compound  system  theory  remark  result
isolated neutral Ba–Os atom pair  collision: head-on, energy: CM frame, electronic state: lowest found  scalar-relativistic Hartree-Fock  not checked against measurements  turning-point distance for a collision energy of 300 eV 1.026 Å; turning-point distance for a collision energy of 1000 eV 0.769 Å; turning-point distance for a collision energy of 3000 eV 0.566 Å
one F atom replacing one O atom in a-InGaZnO$_{4}$ at a reduced density of 5.24 g/cm³  oxygen site, original nearest neighbors: Ga 1.83 Å, Zn 1.98 Å, In 2.05 Å  r2SCAN meta-GGA  a learned potential made the glass; not checked against measurements; one site in one model; includes a lasting rearrangement of the glass  (+1/−1) level's depth below the conduction band minimum -0.38 eV
Cl⁻ + ZnCl(PH$_{3}$)⁺ ion-pair channel of gas-phase ZnCl$_{2}$(PH$_{3}$) under electron impact  -  B2GP-PLYP-D3(BJ)//ωB97X-D3(BJ)  not checked against measurements  thermochemical reaction threshold ΔE(0 K) 7.10 eV
intermediate of the gas-phase reaction Hf(N(CH3)2)3Cp + HOSiH2OSiH2OH → Hf(OSiH2OSiH2OH)(N(CH3)2)3 + CpH  singlet, whose only reacting bonds are the old H-O and the new Hf-O and the new H-C, off the path; path: proton relay through the neighboring OH; second reactant: a molecular model of a pair of neighbouring silanols; surface modeled: silica  ωB97X-D3(BJ)  -  scissile Hf–C bond distance 4.17 Å; MBO(Hf–C) for the bond broken during the reaction 0.00; H-O distance (shorter bond that the reaction breaks) 0.98 Å; H-O Mayer bond order (shorter bond that the reaction breaks) 0.84; H-O distance (longer bond that the reaction breaks) 2.37 Å; H-O Mayer bond order (longer bond that the reaction breaks) 0.00
H_i in a-In-Ga-Zn-O (In:Ga:Zn = 1:3:2)  number of atoms: 168, sample index: 2  r2SCAN meta-GGA  a learned potential made the glass; not checked against measurements; the RPA puts such levels lower in energy  (+1/-1) transition level below the conduction band minimum (most stable site for each charge state, hydride only for charge -1) -0.79 eV
La-doped wurtzite Al$_{0.75}$Sc$_{0.25}$N with La on 12.5% of cation sites  fully relaxed, one Al$_{30}$Sc$_{12}$La$_{6}$N$_{48}$ SQS, lowest unconstrained polarization switching pathway found for 48 f.u.  DFT (PBEsol)  not checked against measurements  transition-state energy for polarization switching, relative to the initial polar state 40.8 meV per formula unit
isolated neutral Mg–S atom pair  lowest-energy electronic solution found, vs. two non-interacting atoms  scalar-relativistic PBE0  not checked against measurements  interaction energy ΔE$_{int}$ at 0.125 Å 9826.6 eV; interaction energy ΔE$_{int}$ at 0.15 Å 7229.8 eV; interaction energy ΔE$_{int}$ at 0.2 Å 4235.1 eV; interaction energy ΔE$_{int}$ at 0.25 Å 2660.9 eV; interaction energy ΔE$_{int}$ at 0.3 Å 1777.6 eV; interaction energy ΔE$_{int}$ at 0.35 Å 1255.5 eV
substitutional W at the Nb site 1.2 Å below the Si-terminated NbSi$_{2}$(10$\bar{1}$2) surface  -  rev-vdW-DF2  -  height of the tungsten atom over the uppermost atoms of the pristine surface -1.31 Å; displacement Δr of W from its nominal lattice site 0.13 Å; nearest-neighbor W–Si distance 2.52 Å; net charge on tungsten (Bader partitioning) 0.14 e; maximal displacement magnitude among host atoms 0.13 Å